HSE06 hybrid DFT gives a V_O-La_Zr pair in monoclinic zirconia (charge 0, spin 1/2, on the O site with 3 Zr at a mean 2.09 Å, about C1 symmetry, nucleus: Zr with 7 O at 2.04 to 2.29 Å, 3.46 Å from the atom with the most spin) (remark: not checked against measurements) a quadrupole coupling eQVzz/h of ⁹¹Zr of -22.3 MHz and a field-gradient asymmetry η of 0.81.